Within rVV10, a neutral O vacancy (next to 1 Sn and 2 Zn) in Sn2ZnO3 (space group Pmn2_1) (24-atom supercell, referenced to the pure elements) is found to have a defect formation energy of 3.80 eV.
Au incorporated on the Zr sublattice in reidite (zirconium(IV) silicate) (space group I4_1/a) (x_Au = 12.5%) was studied in HSE06, where its lattice constant a equals 4.718 Å, its lattice constant c equals 10.64 Å, its mean distance from the doped site to its 8 nearest neighbours equals 2.287 Å and its change in volume per atom equals 0.979 %.
A (110)-oriented surface of Pb3ZnSTe3 (space group Amm2) (10.3-Å-thick slab) was studied in r²SCAN, where its electron affinity equals 3.57 eV.
Within r²SCAN, S incorporated on the O sublattice (site 4 of 5) in α-strontium metasilicate (substitution level 1/18) is found to have a lattice constant a of 12.74 Å, a lattice constant b of 7.228 Å, a lattice constant c of 11.11 Å, a mean distance from the doped site to its nearest neighbour of 2.037 Å and a change in volume per atom of 4.934 %.
Within optPBE-vdW, the (010) surface of CuSn2As3 (space group Cc) (6.2 Å film) (remark: doubtful) is found to have a work function of 4.88 eV.
Sb incorporated on the Se sublattice (site 1 of 4) in Zn3In2Se6 (space group R3) (substitution level 1/18) was studied in BEEF-vdW, where its substitution energy equals 2.06 eV.
Within PBEsol, a neutral In antisite on the Ga site (site 1 of 2) in ordered BaIn0.5Ga1.5 (space group Fmmm) (24-atom supercell, referenced to the pure elements) is found to have a defect formation energy of 0.15 eV.
Tl2HgSiSe4 (space group I-42m) was studied in HSE06 (remark: doubtful: it includes the strain energy of another functional's geometry), where its energy of formation equals -0.47 eV per atom.
A (010)-oriented surface of ScIn2N3 (space group Immm) (9.3-Å-thick slab) was studied in r²SCAN, where its ionization potential equals 4.23 eV.
Within BEEF-vdW, a neutral V interstitial in V2WMoS8 (space group P3m1) (36-atom cell, from the pure elements) (remark: doubtful: it includes the strain energy of another functional's geometry) is found to have a defect formation energy of -0.51 eV.
The (100) surface of K2CaBr4 (space group C2/m) (12.2 Å film) was studied in LDA, where its surface energy equals 0.18 J/m².
A (100)-oriented surface of BaMnAs2O8 (space group C2/m) (4.0-Å-thick slab) was studied in r²SCAN (remark: not the ground state), where its net moment equals 0.08 μB per atom.
Within HSE06, PdAuSn4 (space group P4/mmm) is found to have a density of states within about 0.4 eV of the Fermi level of 0.353 states/eV per atom.
A (100)-oriented surface of SrRhSn (space group P4/nmm) (13.4-Å-thick slab) was studied in MS-PBEl, where its calculated band gap equals 0.00 eV.
Within HSE06, a neutral Rh antisite on the Hf site in HfRh6Ga (space group P4/mmm) (supercell of 32 atoms) is found to have a density of states within about 0.4 eV of the Fermi level of 0.570 states/eV per atom.
WTiO4 (space group Pmc2_1) was studied in BLYP (remark: doubtful: it includes the strain energy of another functional's geometry), where its energy of formation equals -2.49 eV per atom.
Within HSE06, a neutral Ag vacancy (site 2 of 2) in Ag2HgGeTe4 (space group I-4) (32-atom supercell, referenced to the pure elements) is found to have a defect formation energy of 1.12 eV.
Within HSE06, a neutral Al vacancy in EuGa2Al2 (space group I4/mmm) (25-atom cell) is found to have a density of states within about 0.4 eV of the Fermi level of 0.233 states/eV per atom, a spin polarisation near the Fermi level of 6.68 %, a net spin moment of the cell of 35.1 μB and a largest spin moment on one atom of 6.964 μB.
Within HSE06, Ga incorporated on the Al sublattice in Cu3AlTe4 (space group P-43m) (substitution level 1/4) is found to have a density of states within about 0.4 eV of the Fermi level of 0.429 states/eV per atom.
Within PBEsol, Cd incorporated on the Al sublattice in CaAlB3O7 (space group Cmme) (substitution level 1/4) is found to have a net spin moment of the cell of 1 μB and a largest spin moment on one atom of 0.182 μB.
Hg incorporated on the Au sublattice in Y6AuAg5 (space group P2/m) (substitution level 1/4) was studied in HISS, where its density of states within about 0.4 eV of the Fermi level equals 0.519 states/eV per atom.
P substituting for N (next to 1 In, 2 Sc and 3 Y) in Y3Sc3In2N8 (space group P2/m) (1 in 16) was studied in PET-OMat-S (machine-learned potential), where its substitution energy equals 2.20 eV.
Within SevenNet-0 (machine-learned potential), Sc3AlGe2Se2 (space group I4/mmm) is found to have a volume of 20.7 Å³ per atom.
A (11-20)-oriented surface of LaTaSi3 (space group P6_3/mmc) (12.4-Å-thick slab) was studied in HSEsol+SOC (remark: doubtful: it includes the strain energy of another functional's geometry), where its surface energy equals 1.90 J/m².
Within r²SCAN+D3(BJ)-ATM, a (010)-oriented surface of Zr5C4N (space group Immm) (9.3-Å-thick slab) is found to have a surface energy of 1.91 J/m².
A two-dimensional (2D) nanosheet of Bi2Sb2S3Se3 (space group Pmc2_1) (1L) was studied in r²SCAN+D3(BJ)+SOC (remark: doubtful: this method may have relaxed the cell to another structure than the given one), where its mean electron mass equals 0.22 electron masses.
Within WC, LiOsF6 (space group R-3) (remark: doubtful: it includes the strain energy of another functional's geometry) is found to have an energy of formation of -2.13 eV per atom.
Within LDA, the (0001) surface of Ni2Se3 (space group R-3c) (13.0 Å film) is found to have a density of states within about 0.4 eV of the Fermi level of 0.603 states/eV per atom.
Within HSE12s, a neutral Ge antisite on the C site in Ge5Si2C (space group Cmm2) (supercell of 32 atoms) is found to have a density of states within about 0.4 eV of the Fermi level of 0.017 states/eV per atom.
Within LDA, N substituting for O (next to 1 As and 3 H) in NaH4AsO5 (space group P21/m) (5% N) (remark: doubtful: the cells may differ in a second way, such as a distortion that only some of them made, so their differences needn't come from the stated change) is found to have a largest spin moment on one atom of 0.182 μB.
A (001)-oriented surface of Ni5GeAs2 (space group Immm) (11.2-Å-thick slab) was studied in r²SCAN, where its calculated band gap equals 0.00 eV.
A neutral Pd vacancy in Ti4Nb3Pd (space group Pmmm) (32-atom supercell, referenced to the pure elements) was studied in r²SCAN+D3(BJ) (remark: doubtful: it includes the strain energy of another functional's geometry), where its defect formation energy equals 3.47 eV.